DFT results

titanium silicide (Ti$_{8}$Si) (No. 139), (100) surface, d$_{slab}$ = 8.6 Å | DFT-HSE06 (remark: doubtful: it includes the strain energy of another functional's geometry) | specific surface energy: 2.1 J m-2
(100) Sr$_{2}$NiO$_{3}$Cl surface (No. 129), d$_{slab}$ = 3.8 Å | DFT-HSE06 (remark: doubtful: it includes the strain energy of another functional's geometry) | specific surface energy: 0.7 J m-2
Ti-Rh compound Ti$_{7}$Rh (No. 71), (100) surface, d$_{slab}$ = 6.1 Å | DFT-HSE06 (remark: doubtful: it includes the strain energy of another functional's geometry) | specific surface energy: 2.1 J m-2
Zr-Ag-Al compound ZrAgAl (No. 189), (10-10) surface, d$_{slab}$ = 5.9 Å | r2SCAN+SOC (remark: doubtful: it includes the strain energy of another functional's geometry) | specific surface energy: 1.9 J m-2
(010) Pb$_{4}$O$_{2}$SBr$_{2}$ surface (No. 12), d$_{slab}$ = 4.1 Å | r2SCAN+rVV10 | specific surface energy: 0.4 J m-2
(010) Cs$_{2}$Al$_{2}$P$_{2}$S surface (No. 12), d$_{slab}$ = 9.9 Å | WC (remark: doubtful: it includes the strain energy of another functional's geometry) | specific surface energy: 0.5 J m-2
yttrium selenide (Y$_{3}$Se$_{2}$) (No. 167), (10-11) surface, d$_{slab}$ = 14.2 Å | DFT-r2SCAN | specific surface energy: 0.8 J m-2
scandium copper germanide (ScCuGe) (No. 189), (10-10) surface, d$_{slab}$ = 11.1 Å | DFT-HSE06 (remark: doubtful: it includes the strain energy of another functional's geometry) | specific surface energy: 1.8 J m-2
tantalum rhodium silicide (TaRhSi) (No. 62), (001) surface, d$_{slab}$ = 10.9 Å | BEEF-vdW (remark: doubtful: it includes the strain energy of another functional's geometry) | specific surface energy: 2.9 J m-2
iron cobalt germanide (FeCo$_{4}$Ge) (No. 12), (110) surface, d$_{slab}$ = 12.6 Å | DFT-r2SCAN (remark: doubtful: it includes the strain energy of another functional's geometry) | specific surface energy: 2.2 J m-2
rubidium silver carbide (RbAgC$_{2}$) (No. 123), (110) surface, d$_{slab}$ = 12.6 Å | DFT-r2SCAN | specific surface energy: 0.2 J m-2
(11-20) BaRhTeO$_{6}$ surface (No. 149), d$_{slab}$ = 5.2 Å | DFT-PBEsol | specific surface energy: 1.0 J m-2
radium gallium arsenide (RaGaAs) (No. 156), (11-20) surface, d$_{slab}$ = 10.9 Å | DFT-PBEsol | specific surface energy: 0.4 J m-2
lanthanum yttrium antimonide (La$_{2}$YSb$_{2}$) (No. 127), (101) surface, d$_{slab}$ = 7.7 Å | HSE12+SOC (remark: doubtful: it includes the strain energy of another functional's geometry) | specific surface energy: 1.2 J m-2
Ba-Au-Sn compound Ba$_{2}$Au$_{2}$Sn (No. 71), (010) surface, d$_{slab}$ = 9.6 Å | r2SCAN+SOC (remark: doubtful: it includes the strain energy of another functional's geometry) | specific surface energy: 0.5 J m-2
Au3InSbBi (P21/m), (010) surface, 8.2 Å film | DFT-r2SCAN (remark: doubtful: it includes the strain energy of another functional's geometry) | specific surface energy: 0.4 J m-2
Fe-Co-Ga compound Fe$_{2}$Co$_{3}$Ga (No. 164), (10-10) surface, d$_{slab}$ = 6.9 Å | DFT-HSE06 (remark: doubtful: it includes the strain energy of another functional's geometry) | specific surface energy: 2.3 J m-2
cobalt manganese sulfide (CoMnS$_{3}$) (No. 11), (100) surface, d$_{slab}$ = 22.6 Å | DFT-PBEsol | specific surface energy: 0.8 J m-2
Ti-Pt-Al compound Ti$_{2}$PtAl$_{3}$ (No. 194), (10-10) surface, d$_{slab}$ = 8.9 Å | DFT-r2SCAN (remark: doubtful: it includes the strain energy of another functional's geometry) | specific surface energy: 1.7 J m-2
PdNiGe2 (P21/m), (010) surface, 5.3 Å film | MACE-MPA-0 (machine-learned potential) | specific surface energy: 1.1 J m-2
InGa3AlP5 (Cm), (010) surface, 3.9 Å film | DFT (LDA) (remark: doubtful: it includes the strain energy of another functional's geometry) | specific surface energy: 0.8 J m-2
CrIr (P-6m2), (11-20) surface, 6.6 Å film | PET-OMat-S (machine-learned potential) | specific surface energy: 2.9 J m-2
titanium cobalt silicide (Ti$_{3}$CoSi$_{2}$) (No. 58), (100) surface, d$_{slab}$ = 12.6 Å | DFT-r2SCAN | specific surface energy: 2.3 J m-2
barium ruthenium iridium germanide (BaRuIrGe$_{2}$) (No. 119), (100) surface, d$_{slab}$ = 4.3 Å | vdW-DF2 (remark: doubtful: it includes the strain energy of another functional's geometry) | specific surface energy: 1.1 J m-2